{"formula": "Nb1 O10 Ta3", "sg": "Pm", "case": "(001) biaxial strain, ε = -3.6%", "xc": "PBE0@PBE", "calculated band-gap energy [eV]": 4.79}
{"formula": "Al5 As4 In1 P2", "sg": "Pmm2", "case": "(010) biaxial strain, ε = +2.4%", "xc": "HSE06@PBE", "calculated band-gap energy [eV]": 1.80}
{"formula": "Al1 Ga3 N4", "sg": "Amm2", "case": "uniaxial strain ∥ [010]: +2%", "experiment": "Al0.25Ga0.75N (alloy): optical gap = 4.2 eV (film, nanostructure, 10 K, approximate absorption edge, waveguide layer in GaN quantum dot heterostructure, photoluminescence excitation)", "xc": "HSE06@PBE", "calculated band-gap energy [eV]": 3.43}
{"formula": "Ge3 N8 Si3", "sg": "R3", "case": "uniaxial strain ∥ [0001]: +4.5%", "xc": "hybrid DFT (HSE06)", "calculated band-gap energy [eV]": 3.91}
{"formula": "Au1 Cl6 Na2 Y1", "sg": "Fm3̄m", "xc": "hybrid DFT (HSE06)", "calculated band-gap energy [eV]": 3.20}
{"formula": "CaHgOS", "sg": "P63mc", "case": "+1.6% biaxial strain in the (0001) plane, other dimensions held", "xc": "DFT (LDA)", "calculated band-gap energy [eV]": 0.65}
{"formula": "In1 S1", "sg": "P6₃/mmc", "experiment": "In1 S1 (orthorhombic, Pnnm): band gap = 2.07 eV (4.2 K)", "xc": "DFT (PBE)", "calculated band-gap energy [eV]": 0.00}
{"formula": "Ge7 Sn3", "sg": "R3m", "xc": "AM05", "calculated band-gap energy [eV]": 0.00}
{"formula": "SnSi3O8", "sg": "C2", "xc": "DFT (PBE)", "calculated band-gap energy [eV]": 3.44}
{"formula": "F6 Na3 Tl1", "sg": "Fm3̄m", "xc": "hybrid DFT (HSE06)", "calculated band-gap energy [eV]": 5.41}
{"formula": "InGaS2", "sg": "P-6m2", "xc": "HSE03", "calculated band-gap energy [eV]": 1.75}
{"formula": "Mg2 O3 Zn1", "sg": "P3̄m1", "case": "(0001) biaxial strain, ε = +0.75%", "xc": "DFT (PBEsol)", "calculated band-gap energy [eV]": 2.99}
{"formula": "Au1 Zn2", "sg": "Fm3̄m", "xc": "WC", "calculated band-gap energy [eV]": 0.00}
{"formula": "Sc2O3", "sg": "R-3c", "experiment": "Sc2O3 (Ia-3): band gap = 6.0 eV (approximate)", "xc": "hybrid DFT (HSE06)", "calculated band-gap energy [eV]": 6.08}
{"formula": "TiNb3Al2C2", "sg": "P3m1", "case": "+1.2% biaxial strain in the (0001) plane", "xc": "DFT (PBEsol)", "calculated band-gap energy [eV]": 0.00}
{"formula": "As1 Ga1 In1 P1", "sg": "Pmm2", "xc": "HSE03", "calculated band-gap energy [eV]": 0.98}